r2SCAN run on RhSi [Pnma], Oᵢ diffusion, at the highest saddle for diffusion in three dimensions, O next to 2 Si and 2 Rh finished: lower O vibrational frequency ħω normal to the jump path in a rigid host lattice = 38 meV, ħω of O (stiffer of two modes perpendicular to the path, fixed host) = 76 meV
r2SCAN run on IrSi [Pnma], interstitial O atom, most stable site, O next to 1 Si and 3 Ir finished: smallest ħω of the three localized O modes in a rigid host lattice = 55 meV, second-lowest of the three local vibrational mode energies of O (host atoms fixed) = 56 meV, vibrational quantum hν of O in a rigid host (stiffest of three modes) = 82 meV